## Pnma CaTiO3(010) on Pm-3m LaAlO3(100), fit 3
r2SCAN+rVV10 with HSE06 band edges results
valence band offset (CaTiO₃ relative to LaAlO₃): 0.187 eV
conduction band offset (CaTiO₃ relative to LaAlO₃): -0.755 eV

## cubic CdTe (110)/tetragonal MgAs₄ (100) heterointerface
r2SCAN+rVV10 with HSE06 band edges results
valence band offset (CdTe relative to MgAs₄): -0.251 eV
conduction band offset (CdTe relative to MgAs₄): -0.363 eV

## cubic NaF (100)/orthorhombic K₂PtS₂ (013) heterointerface, fit 2
r2SCAN+rVV10 with HSE06 band edges results
valence band offset (NaF relative to K₂PtS₂): -4.64 eV
conduction band offset (NaF relative to K₂PtS₂): 1.80 eV

## B1 LiF (100)/high-temperature BaSiO₃ (001) heterointerface
r2SCAN+rVV10 with HSE06 band edges results
valence band offset (LiF relative to BaSiO₃): -2.42 eV
conduction band offset (LiF relative to BaSiO₃): 2.97 eV

## Pna21 ZnGeN2(010) on R-3 SbI3(10-11)
r2SCAN+rVV10 with HSE06 band edges results
valence band offset (ZnGeN₂ relative to SbI₃): -0.292 eV
conduction band offset (ZnGeN₂ relative to SbI₃): 0.783 eV

## InSe (0001) [P6₃/mmc]/monoclinic As₂Te₃ (100) heterointerface
r2SCAN+rVV10 with HSE06 band edges results
valence band offset (InSe relative to As₂Te₃): -0.721 eV
conduction band offset (InSe relative to As₂Te₃): -0.265 eV

## tetragonal CuGaSe₂ (110)/tetragonal Ga₂AsP (100) [zincblende (110)] heterointerface
r2SCAN+rVV10 with HSE06 band edges results
valence band offset (CuGaSe₂ relative to Ga₂AsP): -0.155 eV
conduction band offset (CuGaSe₂ relative to Ga₂AsP): -0.551 eV

## rhombohedral YOF (011̄2)/tetragonal Bi₂O₂Se (112) heterointerface, fit 4
r2SCAN+rVV10 with HSE06 band edges results
valence band offset (YOF relative to Bi₂O₂Se): -2.55 eV
conduction band offset (YOF relative to Bi₂O₂Se): 3.16 eV

## I4/mmm KrF2(112) on I4mm Pb2ZrTiO6(100) [perovskite (110)]
r2SCAN+rVV10 with HSE06 band edges results
valence band offset (KrF₂ relative to Pb₂ZrTiO₆): -1.99 eV

## trigonal MgBr₂ (0001)/trigonal Tm₂O₂S (0001) heterointerface
r2SCAN+rVV10 with HSE06 band edges results
remark: 4f levels left out
valence band offset (MgBr₂ relative to Tm₂O₂S): -2.43 eV
conduction band offset (MgBr₂ relative to Tm₂O₂S): -1.11 eV

## cubic KCl (100)/TiO₂ (100) [P4₂/mnm] heterointerface
r2SCAN+rVV10 with HSE06 band edges results
valence band offset (KCl relative to TiO₂): 0.416 eV
conduction band offset (KCl relative to TiO₂): 3.63 eV

## cubic In₂O₃ (110)/cubic Sc₂O₃ (110) heterointerface
r2SCAN+rVV10 with HSE06 band edges results
valence band offset (In₂O₃ relative to Sc₂O₃): 0.183 eV
conduction band offset (In₂O₃ relative to Sc₂O₃): -2.90 eV